[HSE06] AlGaAs2(112) (P-4m2) [zincblende (110)]/AlInAs2(112) (P-4m2) [zincblende (110)] stack, fit 2 (remark: not checked against measurements): VBO (AlGaAs2 relative to AlInAs2) = -0.16 eV, CBO (AlGaAs2 relative to AlInAs2) = 0.19 eV
[r2SCAN+rVV10 with HSE06 band edges] CdTe(110) (F-43m)/CaZnF4(101) (I41/a) stack: VBO (CdTe relative to CaZnF4) = 4.85 eV, CBO (CdTe relative to CaZnF4) = -1.68 eV
[r2SCAN+rVV10 with HSE06 band edges] SnWO4(010) (Pnna)/MgTiO3(01-12) (R-3) stack: VBO (SnWO4 relative to MgTiO3) = 2.59 eV, CBO (SnWO4 relative to MgTiO3) = -0.90 eV
[r2SCAN+rVV10 with dielectric-dependent hybrid r2SCAN band edges] BeTe(110) (F-43m)/AlInP2(112) (P-4m2) [zincblende (110)] stack (remark: not checked against measurements): VBO (BeTe relative to AlInP2) = 0.36 eV, CBO (BeTe relative to AlInP2) = 0.71 eV
[r2SCAN+rVV10 with HSE06 band edges] SnO2(100) (P42/mnm)/Sb2Se3(100) (Pnma) stack: VBO (SnO2 relative to Sb2Se3) = -2.66 eV, CBO (SnO2 relative to Sb2Se3) = -1.14 eV
[r2SCAN+rVV10 with HSE06 band edges] R-3m NaHF2(01-12) on P63/mmc InSe(0001): VBO (NaHF2 relative to InSe) = -4.21 eV, CBO (NaHF2 relative to InSe) = 4.08 eV
[r2SCAN+rVV10 with HSE06 band edges] Si3N4(10-10) (P31c)/Sb2S3(100) (Pnma) stack: VBO (Si3N4 relative to Sb2S3) = -0.47 eV, CBO (Si3N4 relative to Sb2S3) = 3.89 eV
[r2SCAN+rVV10 with HSE06 band edges] F-43m YPtSb(100) on P42/mnm MgTa2O6(100): VBO (YPtSb relative to MgTa2O6) = 4.22 eV, CBO (YPtSb relative to MgTa2O6) = 0.42 eV
[r2SCAN+rVV10 with HSE06 band edges] Bi12GeO20(110) (I23)/AlInAs2(112) (P-4m2) [zincblende (110)] stack: VBO (Bi12GeO20 relative to AlInAs2) = -2.17 eV
[HSE06] AlInAs2(100) (P-4m2) [zincblende (110)]/InP(110) (F-43m) stack (remark: not checked against measurements): VBO (AlInAs2 relative to InP) = 0.26 eV, CBO (AlInAs2 relative to InP) = 0.28 eV
[r2SCAN+rVV10] Si3Ge(112) (P-4m2) [diamond structure (110)]/BeTe(110) (F-43m) stack (remark: not checked against measurements): VBO (Si3Ge relative to BeTe) = 0.46 eV, CBO (Si3Ge relative to BeTe) = -1.11 eV
[r2SCAN+rVV10 with HSE06 band edges] GeO2(101) (P42/mnm)/Ga2Te5(121) (I4/m) stack: VBO (GeO2 relative to Ga2Te5) = -2.29 eV, CBO (GeO2 relative to Ga2Te5) = -0.04 eV
[r2SCAN+rVV10 with HSE06 band edges] I222 Ag2BaSnSe4(010) on I-42m Ag2BaGeS4(100): VBO (Ag2BaSnSe4 relative to Ag2BaGeS4) = 0.59 eV, CBO (Ag2BaSnSe4 relative to Ag2BaGeS4) = -0.16 eV
[r2SCAN+rVV10 with HSE06 band edges] PbS(110) (Fm-3m)/SiO2(01-11) (P3221) stack: VBO (PbS relative to SiO2) = 3.98 eV
[r2SCAN+rVV10 with HSE06 band edges] P-4m2 CdZnTe2(001) [zincblende (100)] on P-4m2 HgCdTe2(001) [zincblende (100)], fit 2 (remark: not checked against measurements): VBO (CdZnTe2 relative to HgCdTe2) = -0.12 eV, CBO (CdZnTe2 relative to HgCdTe2) = 0.98 eV
[r2SCAN+rVV10 with HSE06 band edges] MgF2(110) (P42/mnm)/Zn2SnO4(001) (Imma) [spinel (100)] stack: VBO (MgF2 relative to Zn2SnO4) = -3.27 eV, CBO (MgF2 relative to Zn2SnO4) = 3.54 eV